formula; symmetry; system; theory; remark; formation energy [eV per atom]
AlAs4BGa2; #25; -; r2SCAN+D4; doubtful: it includes the strain energy of another functional's geometry; 0.25
Cd2SeTe; #166; -; DFT (PBEsol); -; -0.34
CrFeNd3Se7; #173; -; DFT (PBE); -; -1.55
CdNi2O4; Fd-3m; spins ferromagnetic; r2SCAN meta-GGA; -; -1.10
Cs2O6S2Zn; #166; -; DFT (PBEsol); -; -1.61
NaAu2; Fd-3m; -; MACE-MPA-0 (machine-learned potential); -; -0.37
LaMnCrGe2; I-4m2; -; DFT (PBE); not the ground state; -0.38
Ba3CaTa2O9 (barium calcium tantalate); #194; -; r2SCAN meta-GGA; -; -3.34